DFT results

| Crystal | Space group | Method | Result |
|---|---|---|---|
| Cs2Rb2HFBr2 | P2/m, No. 10 | PBEsol | shear modulus (VRH average) 6.66 GPa; Young's modulus E in the Hill approximation 17.10 GPa; ω_max(Γ) of the simulation cell 580.9 cm⁻¹; Hill-averaged Poisson ratio 0.283; longitudinal wave speed cL in a polycrystal 2.426 km/s; polycrystalline transverse sound velocity 1.333 km/s |
| wurtzite-stannite ZnAg2SiS4 | - | r2SCAN+D3(BJ) | electron effective mass m* 0.23 mₑ |